Simulation summary

[GGA-PBEsol] SnGeSeTe in Pmm2: calculated E_g = 0.00 eV